| formula | space group | functional | result |
|---|---|---|---|
| cubic ScCu₄Ga | F-43m, No. 216 | DFT-r2SCAN | interband absorption edge 0.61 eV; −Re(ε)/Im(ε) at a wavelength of 633 nm 0.70; total solar absorptance of an opaque surface 31 %; luminous transmittance of a 10 nm thick film 16 %; absorptive part ε_2 of the interband dielectric function averaged from 800 to 2500 nm 48 |
| trigonal Zr₃Te₂S₄ | P3m1, No. 156 | r2SCAN+rVV10 | interband absorption edge 0.61 eV; total solar absorptance of an opaque surface 63 %; luminous transmittance of a 10 nm thick film 53 %; hyperbolic window width 0.00 eV; absorptive part ε_2 of the interband dielectric function averaged from 800 to 2500 nm 8.7 |
| tetragonal TlAuS₂ | P4/mbm, No. 127 | r2SCAN+rVV10 | interband absorption edge 0.77 eV; total solar absorptance of an opaque surface 66 %; luminous transmittance of a 10 nm thick film 36 %; hyperbolic window width 0.00 eV; absorptive part ε_2 of the interband dielectric function averaged from 800 to 2500 nm 1.3 |
| monoclinic AgF | P2₁/m, No. 11 | DFT-r2SCAN | interband absorption edge 1.69 eV; total solar absorptance of an opaque surface 85 %; luminous transmittance of a 10 nm thick film 80 %; hyperbolic window width 0.00 eV; absorptive part ε_2 of the interband dielectric function averaged from 800 to 2500 nm 0.08 |
| orthorhombic SnTe | Cmcm, No. 63 | r2SCAN+rVV10 | interband absorption edge 0.73 eV; −Re(ε)/Im(ε) at a wavelength of 633 nm 0.21; total solar absorptance of an opaque surface 38 %; luminous transmittance of a 10 nm thick film 15 %; hyperbolic window width 0.00 eV; absorptive part ε_2 of the interband dielectric function averaged from 800 to 2500 nm 23 |
| orthorhombic HgGeS | Pmmn, No. 59 | r2SCAN+rVV10 | interband absorption edge 0.85 eV; total solar absorptance of an opaque surface 52 %; luminous transmittance of a 10 nm thick film 15 %; hyperbolic window width 0.00 eV; absorptive part ε_2 of the interband dielectric function averaged from 800 to 2500 nm 4.7 |
| rhombohedral Tl₆SeO₁₂ | R-3, No. 148 | DFT-r2SCAN | interband absorption edge 0.30 eV; total solar absorptance of an opaque surface 80 %; luminous transmittance of a 10 nm thick film 74 %; hyperbolic window width 0.00 eV; absorptive part ε_2 of the interband dielectric function averaged from 800 to 2500 nm 1.2 |
| LiMoFeAl | F-43m | DFT-r2SCAN | interband absorption edge 0.57 eV; −Re(ε)/Im(ε) at a wavelength of 633 nm 0.18; total solar absorptance of an opaque surface 35 %; luminous transmittance of a 10 nm thick film 14 %; absorptive part ε_2 of the interband dielectric function averaged from 800 to 2500 nm 42 |
| AcCuO3 | Pm-3m | DFT-r2SCAN | interband absorption edge 0.72 eV; −Re(ε)/Im(ε) at a wavelength of 633 nm 0.47; total solar absorptance of an opaque surface 51 %; luminous transmittance of a 10 nm thick film 56 %; absorptive part ε_2 of the interband dielectric function averaged from 800 to 2500 nm 23 |
| tetragonal Tl₂Ra₃O₅Cl₂ | I4/mmm, No. 139 | DFT-r2SCAN | interband absorption edge 1.18 eV; total solar absorptance of an opaque surface 85 %; luminous transmittance of a 10 nm thick film 86 %; hyperbolic window width 0.29 eV; absorptive part ε_2 of the interband dielectric function averaged from 800 to 2500 nm 0.63 |
| trigonal Cs₂PbAs₂S₆ | P-3m1, No. 164 | r2SCAN+rVV10 | interband absorption edge 0.77 eV; total solar absorptance of an opaque surface 77 %; luminous transmittance of a 10 nm thick film 74 %; hyperbolic window width 0.00 eV; absorptive part ε_2 of the interband dielectric function averaged from 800 to 2500 nm 2.6 |
| rhombohedral Y₃Ag₃SnSe₈ | R-3m, No. 166 | r2SCAN+rVV10 | interband absorption edge 0.89 eV; total solar absorptance of an opaque surface 73 %; luminous transmittance of a 10 nm thick film 67 %; hyperbolic window width 0.00 eV; absorptive part ε_2 of the interband dielectric function averaged from 800 to 2500 nm 0.89 |